At the r2SCAN level, PtBe (Pm-3m) shows a unscreened plasma energy of free electrons of 6.78 eV, a lowest plasmon of 23.00 eV, a plasmonic quality −ε1/ε2 at 633 nm of 0.23, a sunlight absorbed by an opaque piece of 38 %, a daylight through a 10 nm film of 31 % and a mean interband ε2 from 800 to 2500 nm of 21.

At the r2SCAN level, GdCd2 (P6/mmm) shows a unscreened plasma energy of free electrons of 4.27 eV, a least unscreened plasma energy over polarisations of 3.79 eV, a lowest plasmon of 11.23 eV, a plasmonic quality −ε1/ε2 at 633 nm of 0.44, a sunlight absorbed by an opaque piece of 43 % and a daylight through a 10 nm film of 35 %.

At the r2SCAN level, A15 Mo3Al (Pm-3n) shows a unscreened plasma energy of free electrons of 4.22 eV, a lowest plasmon of 22.15 eV, a sunlight absorbed by an opaque piece of 38 %, a daylight through a 10 nm film of 14 % and a mean interband ε2 from 800 to 2500 nm of 55.

At the r2SCAN level, Sc2Ti2N3 (C2/m) shows a unscreened plasma energy of free electrons of 2.65 eV, a least unscreened plasma energy over polarisations of 2.19 eV, a lowest plasmon of 13.57 eV, a sunlight absorbed by an opaque piece of 50 %, a daylight through a 10 nm film of 31 % and a width of hyperbolic range of 0.00 eV.

According to r2SCAN, La2AgSi3 (Imm2) has a unscreened plasma energy of free electrons of 3.26 eV, a least unscreened plasma energy over polarisations of 2.61 eV, a lowest plasmon of 13.33 eV, a sunlight absorbed by an opaque piece of 48 %, a daylight through a 10 nm film of 28 % and a width of hyperbolic range of 0.00 eV.

At the r2SCAN+rVV10 level, C14H16AuS6 (P-1) shows a unscreened plasma energy of free electrons of 1.01 eV, a least unscreened plasma energy over polarisations of 0.10 eV, a lowest plasmon of 0.52 eV, an interband onset of 0.51 eV, a width of clear window above plasmon of 0.00 eV and a sunlight absorbed by an opaque piece of 84 %.

At the r2SCAN level, La2NiAg2 (C2/m) shows a unscreened plasma energy of free electrons of 2.85 eV, a least unscreened plasma energy over polarisations of 2.41 eV, a lowest plasmon of 10.37 eV, a plasmonic quality −ε1/ε2 at 633 nm of 0.27, a sunlight absorbed by an opaque piece of 41 % and a daylight through a 10 nm film of 31 %.

According to r2SCAN, TbIrSi (Pnma) has a unscreened plasma energy of free electrons of 2.78 eV, a least unscreened plasma energy over polarisations of 2.39 eV, a lowest plasmon of 17.63 eV, a sunlight absorbed by an opaque piece of 53 %, a daylight through a 10 nm film of 32 % and a width of hyperbolic range of 0.00 eV.

At the r2SCAN level, Zr2AgIn5 (Pbam) shows a unscreened plasma energy of free electrons of 4.44 eV, a least unscreened plasma energy over polarisations of 4.28 eV, a lowest plasmon of 12.89 eV, a sunlight absorbed by an opaque piece of 44 %, a daylight through a 10 nm film of 15 % and a width of hyperbolic range of 0.00 eV.

At the r2SCAN level, Ca3Zn2Sn4 (C2/m) shows a unscreened plasma energy of free electrons of 2.85 eV, a least unscreened plasma energy over polarisations of 1.95 eV, a lowest plasmon of 12.75 eV, a sunlight absorbed by an opaque piece of 48 %, a daylight through a 10 nm film of 17 % and a width of hyperbolic range of 0.02 eV.

According to r2SCAN, Sr2Ag (C2/m) has a unscreened plasma energy of free electrons of 3.27 eV, a least unscreened plasma energy over polarisations of 2.87 eV, a lowest plasmon of 4.23 eV, a width of clear window above plasmon of 0.00 eV, a plasmonic quality −ε1/ε2 at 633 nm of 1.2 and a sunlight absorbed by an opaque piece of 31 %.

According to r2SCAN, NaPdH3 (Pm-3m) has a unscreened plasma energy of free electrons of 6.83 eV, a lowest plasmon of 4.46 eV, a width of clear window above plasmon of 0.40 eV, a plasmonic quality −ε1/ε2 at 633 nm of 0.39, a sunlight absorbed by an opaque piece of 24 % and a daylight through a 10 nm film of 32 %.

According to r2SCAN, MgZn2-type HfAl2 has a unscreened plasma energy of free electrons of 2.38 eV, a least unscreened plasma energy over polarisations of 2.26 eV, a lowest plasmon of 17.35 eV, a sunlight absorbed by an opaque piece of 41 %, a daylight through a 10 nm film of 17 % and a width of hyperbolic range of 0.00 eV.

At the r2SCAN level, Mg5In6 (C2/m) shows a unscreened plasma energy of free electrons of 6.68 eV, a least unscreened plasma energy over polarisations of 5.80 eV, a lowest plasmon of 11.32 eV, a plasmonic quality −ε1/ε2 at 633 nm of 1.6, a sunlight absorbed by an opaque piece of 15 % and a daylight through a 10 nm film of 16 %.

At the r2SCAN level, LaIr4Ge2 (P4_2/mnm) shows a unscreened plasma energy of free electrons of 3.11 eV, a least unscreened plasma energy over polarisations of 2.74 eV, a lowest plasmon of 15.68 eV, a sunlight absorbed by an opaque piece of 46 %, a daylight through a 10 nm film of 17 % and a width of hyperbolic range of 0.00 eV.

At the r2SCAN level, Zr2IrAu (P4/mmm) shows a unscreened plasma energy of free electrons of 5.17 eV, a least unscreened plasma energy over polarisations of 3.20 eV, a lowest plasmon of 12.92 eV, a plasmonic quality −ε1/ε2 at 633 nm of 0.56, a sunlight absorbed by an opaque piece of 35 % and a daylight through a 10 nm film of 33 %.

According to r2SCAN, CaMgIrGe2 (I-4m2) has a unscreened plasma energy of free electrons of 3.79 eV, a least unscreened plasma energy over polarisations of 3.27 eV, a lowest plasmon of 15.70 eV, a sunlight absorbed by an opaque piece of 46 %, a daylight through a 10 nm film of 34 % and a width of hyperbolic range of 0.00 eV.

According to r2SCAN, Mn2RhSi (F-43m) has a unscreened plasma energy of free electrons of 3.14 eV, a lowest plasmon of 18.73 eV, a sunlight absorbed by an opaque piece of 48 %, a daylight through a 10 nm film of 22 % and a mean interband ε2 from 800 to 2500 nm of 27.

At the r2SCAN level, CaCuAu (C2/m) shows a unscreened plasma energy of free electrons of 4.94 eV, a least unscreened plasma energy over polarisations of 4.43 eV, a lowest plasmon of 8.42 eV, a plasmonic quality −ε1/ε2 at 633 nm of 0.25, a sunlight absorbed by an opaque piece of 37 % and a daylight through a 10 nm film of 29 %.

According to r2SCAN, SrNiIn2 (Cmcm) has a unscreened plasma energy of free electrons of 4.24 eV, a least unscreened plasma energy over polarisations of 3.13 eV, a lowest plasmon of 10.93 eV, a plasmonic quality −ε1/ε2 at 633 nm of 0.66, a sunlight absorbed by an opaque piece of 37 % and a daylight through a 10 nm film of 35 %.

At the r2SCAN level, BaNiSn3 (I4mm) shows a unscreened plasma energy of free electrons of 4.17 eV, a least unscreened plasma energy over polarisations of 3.59 eV, a lowest plasmon of 11.81 eV, a plasmonic quality −ε1/ε2 at 633 nm of 0.14, a sunlight absorbed by an opaque piece of 41 % and a daylight through a 10 nm film of 22 %.

At the r2SCAN level, Ca2Au4Ga3Sn (P-4m2) shows a unscreened plasma energy of free electrons of 5.49 eV, a least unscreened plasma energy over polarisations of 3.87 eV, a lowest plasmon of 12.07 eV, a plasmonic quality −ε1/ε2 at 633 nm of 0.78, a sunlight absorbed by an opaque piece of 30 % and a daylight through a 10 nm film of 30 %.

According to r2SCAN, SrLaPd2Ge4 (Amm2) has a unscreened plasma energy of free electrons of 4.65 eV, a least unscreened plasma energy over polarisations of 2.86 eV, a lowest plasmon of 12.86 eV, a plasmonic quality −ε1/ε2 at 633 nm of 0.05, a sunlight absorbed by an opaque piece of 44 % and a daylight through a 10 nm film of 35 %.

According to r2SCAN, MoCr2Rh5 (I4/mmm) has a unscreened plasma energy of free electrons of 6.02 eV, a lowest plasmon of 9.58 eV, a plasmonic quality −ε1/ε2 at 633 nm of 0.51, a sunlight absorbed by an opaque piece of 26 %, a daylight through a 10 nm film of 12 % and a width of hyperbolic range of 0.00 eV.